DFT results

When Gd2ZnTiO6 (P21/c) is calculated with DFT (r2SCAN), the ρ is 7.47 g/cm3, the signed distance to the hull of all other phases (positive above) is 18 meV per atom and the cohesive energy of the solid is 6.37 eV/atom. We ran DFT (r2SCAN) on NiRhSn₄ (P4/mmm, No. 123) and found that its ρ is 8.54 g/cm3, its signed distance to the hull of all other phases (positive above) is -2 meV per atom, its cohesive energy of the solid is 4.13 eV/atom and its DOS at EF is 0.38 per eV per atom. We ran DFT (r2SCAN) on Ti₃N₂ (R3̄c, No. 167) and found that its ρ is 5.12 g/cm3, its signed distance to the hull of all other phases (positive above) is 56 meV per atom, its cohesive energy of the solid is 6.34 eV/atom and its DOS at EF is 0.39 per eV per atom. We ran DFT (r2SCAN) on MnRhZn₆ (Fm3̄m, No. 225) and found that its ρ is 8.41 g/cm3 and its cohesive energy of the solid is 2.40 eV/atom. We ran DFT (r2SCAN) on Zn₃Sn₂O₇ (Cmc2₁, No. 36) and found that its ρ is 6.82 g/cm3, its signed distance to the hull of all other phases (positive above) is 55 meV per atom and its cohesive energy of the solid is 4.27 eV/atom. We ran DFT (r2SCAN) on ordered TiGe₀.₂₅Si₀.₇₅ (P2₁/m, No. 11) and found that its ρ is 4.81 g/cm3, its signed distance to the hull of all other phases (positive above) is 14 meV per atom, its cohesive energy of the solid is 5.33 eV/atom and its DOS at EF is 0.23 per eV per atom. When LaZn9Al2 (I41/amd) is calculated with DFT (r2SCAN), the ρ is 6.67 g/cm3, the signed distance to the hull of all other phases (positive above) is 29 meV per atom, the cohesive energy of the solid is 2.26 eV/atom and the DOS at EF is 0.21 per eV per atom. We ran DFT (r2SCAN) on Cu5As (Cmmm) and found that its ρ is 8.85 g/cm3, its signed distance to the hull of all other phases (positive above) is 34 meV per atom, its cohesive energy of the solid is 3.69 eV/atom and its DOS at EF is 0.30 per eV per atom.